Calculated properties

[PBEsol] CdHg2Zn2Te5 (space group C2), (100) surface, 10.0 Å film: E_vac − E_VBM = 5.3 eV
[r2SCAN] InGa₄P₅ (112̄0) (space group R3m, No. 160), 7.8 Å thick film: E_vac − E_VBM = 5.6 eV